1. Mg3 N4 W1 in Pmn2₁: derived from HSE06, and from the study of doping limits (r2SCAN, against HSE06's band edges) Fermi energy range ΔEF between the two doping limits 3.95 eV
2. Ba1 Hf1 N2 in P4/nmm: derived from HSE06, and from the study of doping limits (r2SCAN, against HSE06's band edges) Fermi energy range ΔEF between the two doping limits 2.77 eV
3. ordered BeSe₀.₅S₀.₅ in P4̄m2: derived from HSE06, and from the study of doping limits (r2SCAN, against HSE06's band edges) Fermi energy range ΔEF between the two doping limits 3.87 eV
4. gamma-Ge₃N₄ in Fd3̄m: derived from HSE06, and from the study of doping limits (r2SCAN, against HSE06's band edges) Fermi energy range ΔEF between the two doping limits 3.11 eV
5. Ca1 Cs2 Se2 in Ibam: derived from HSE06, and from the study of doping limits (r2SCAN+rVV10, against HSE06's band edges) Fermi energy range ΔEF between the two doping limits 3.28 eV
6. AgIn2AsTe2 in I-4m2: derived from HSE06, and from the study of doping limits (r2SCAN, against HSE06's band edges) Fermi energy range ΔEF between the two doping limits 0.73 eV
7. ordered Mg₀.₈Zn₀.₂O in R3̄m: derived from HSE06, and from the study of doping limits (r2SCAN, against HSE06's band edges) Fermi energy range ΔEF between the two doping limits 3.51 eV
8. SrAgP in P63/mmc: derived from HSE06, and from the study of doping limits (r2SCAN, against HSE06's band edges) Fermi energy range ΔEF between the two doping limits 1.70 eV